First-principles data

[PBEsol+SOC] Co2PtNi [P4/mmm]: mean density of states in a window of roughly ±0.2 eV centred on EF = 1.054 states/eV per atom, largest local magnetic moment (spin contribution) = 1.737 Bohr magnetons, max. abs. orbital moment on a single atom = 0.094 Bohr magnetons
[HSE06] tetragonal LaHgGa2Al4 [No. 123]: mean density of states in a window of roughly ±0.2 eV centred on EF = 0.235 states/eV per atom